crystal; space group; method; result
MgLa12Al3; P4/mmm; hybrid DFT (HSE06); density of states within about 0.4 eV of the Fermi energy 1.014 states/eV per atom
ordered Mo₀.₅W₁.₅CoNi₄Cu; I4/mmm; PBEsol+DMFT; "largest persistent d-electron local moment in the paramagnet 0.549 μB; largest unscreened (instantaneous) d-shell local moment 1.858 μB; effective mass enhancement 1.262"